{"compound": "CsCl-type MgPd", "system": "ε_[001] = +3%, uniaxial", "method": "DFT (LDA)", "remark": "without LO-TO splitting", "top zone-centre optical mode [cm-1]": 264}
{"compound": "TaCr4C5", "space_group": "R-3m, no. 166", "method": "PET-OMat-S (machine-learned potential)", "remark": "without LO-TO splitting", "top zone-centre optical mode [cm-1]": 630}
{"compound": "AgBiO2", "space_group": "C2/c", "method": "DFT-r2SCAN", "remark": "without LO-TO splitting", "top zone-centre optical mode [cm-1]": 418}
{"compound": "Ga2Al2P3As", "space_group": "Amm2, no. 38", "system": "[001], [010] shear strain component = +3.6%", "method": "DFT-PBEsol", "remark": "without LO-TO splitting", "top zone-centre optical mode [cm-1]": 430}
{"compound": "CoCl2", "system": "isolated sheet, uniaxial Δa/a0 = +0.75%, with a the shortest lattice vector", "method": "DFT-PBEsol", "remark": "without LO-TO splitting", "top zone-centre optical mode [cm-1]": 267}
{"compound": "GaSe", "system": "isolated sheet", "method": "optB88-vdW", "remark": "without LO-TO splitting", "top zone-centre optical mode [cm-1]": 300}
{"compound": "CdHgSSe", "space_group": "P3m1", "method": "MACE-MPA-0 (machine-learned potential)", "remark": "without LO-TO splitting", "top zone-centre optical mode [cm-1]": 236}
{"compound": "HfTiS4", "space_group": "P3m1", "method": "PET-OMat-S+D3(BJ) (machine-learned potential)", "remark": "without LO-TO splitting", "top zone-centre optical mode [cm-1]": 355}
{"compound": "WSi3C4", "space_group": "P3m1, no. 156", "method": "PET-MAD-S 1.6 (machine-learned potential)", "remark": "without LO-TO splitting", "top zone-centre optical mode [cm-1]": 854}
{"compound": "RuFeTe4", "space_group": "P2/m, no. 10", "method": "MACE-MPA-0 (machine-learned potential)", "remark": "without LO-TO splitting", "top zone-centre optical mode [cm-1]": 241}
{"compound": "ordered Ge0.75Si0.25", "space_group": "P3m1, no. 156", "method": "DFT-PBEsol", "remark": "without LO-TO splitting", "top zone-centre optical mode [cm-1]": 382}
{"compound": "LaYAl2O6", "space_group": "R32, no. 155", "method": "SevenNet-l3i5 (machine-learned potential)", "remark": "without LO-TO splitting", "top zone-centre optical mode [cm-1]": 720}